First-principles data

Q: What does PBE0-D3(BJ) give for the gas-phase reaction WOF4(PMe3) → WOF4 + PMe3?
A: The W-P internuclear distance to the outgoing ligand in the undissociated reactant is 2.813 angstrom, the overall Wiberg-Mayer bond order between the leaving ligand and the rest of the complex is 0.30, the relaxed force constant of the bond that breaks is 69 N/m, the QTAIM charge of the leaving ligand in the reactant is 0.19 e and the D_e (frozen fragment geometries) is 130 kJ/mol.